DFT results

elementary step SiF3CH3* → CH3* + SiF3* over the Si termination of C49-TiSi2(021) indexed with a < c < b
functional: optB88-vdW//rev-vdW-DF2
remark: not checked against measurements
ΔEr (each adsorbed species calculated separately): -0.49 eV

non-crystalline Ta2O5 with 4.7 surface OH groups per square nanometer, reaction [C4H9S]* + Ru(EtCp)2 → EtCp* + [C4H9S]Ru(EtCp) (Ru(EtCp)2 = bis(ethylcyclopentadienyl)ruthenium) at a full inhibitor layer of butanethiol (bound by BuSH + OH* → C4H9S* + H2O; 3.1 per nm²), simulation cell cross-section 1.27 nm²
functional: r²SCAN+rVV10
remark: not checked against measurements; one patch of a glass that a learned potential made; the separated products may be too high; the slab has a lower form
E(separated products) − E(separated reactants): 1.54 eV

SiI2CH2CHCH2* fragmentation step giving CH2CHCH2* + SiI2* on a NiSi(111) slab with an Ni/Si mixed termination
functional: rev-vdW-DF2
remark: not checked against measurements; the surface itself rearranges; a bond is so stretched that an adsorbate may be little more than its pieces
ΔEr (each adsorbed species calculated separately): -0.47 eV

the reaction H2O* + I* → HI* + OH* on Al/Rh-terminated RhAl(110)
functional: rev-vdW-DF2
remark: not checked against measurements
ΔEr (each adsorbed species calculated separately): 1.20 eV

H-covered Si(001)-2×1, strained by +3.0% in its plane, reaction Ge (second layer) + Si (top layer) → Ge (top layer) + Si (second layer) (direct exchange between the top two layers; the two bonded atoms swap places directly, with no adatom or vacancy to help), 2.51 nm² cell
functional: RPBE//r²SCAN+rVV10
remark: not checked against measurements
ΔE_rxn: 0.11 eV

borophosphosilicate glass with three B and two P to 14 Si (modelled as Si28B6P4O75), reaction P-O + H2O → P-OH + H-O of one molecule with one P-O bond, at one 1.57 Å bond picked for a low transition state, with the attacked P bonded to 4 O, and the leaving O to 1 P and 1 Si at an angle of 128° to the bond
functional: PBE0-D3(BJ) on r²SCAN+rVV10 geometries
remark: the same calculation in r2SCAN+rVV10 missed its lab check on reaction energies; the glass is a bond-switching model
E(product) − E(empty glass) − E(free molecule): -0.19 eV

the reaction Al(EtCp)(CH3)* → Al(CH3)* + (EtCp)* on Al/Ir-terminated IrAl(110)
functional: r²SCAN+rVV10//rev-vdW-DF2
remark: this method puts whole depositions too far uphill
ΔEr (each adsorbed species calculated separately): 0.15 eV

the reaction AlCl* → Al* + Cl* on Al/Ni-terminated NiAl(110) precovered with 10.7 O per nm², 0.94 nm² cell
functional: RPBE//rev-vdW-DF2
remark: this method puts whole depositions too far uphill; the surface itself rearranges
ΔEr (each adsorbed species calculated separately): 1.72 eV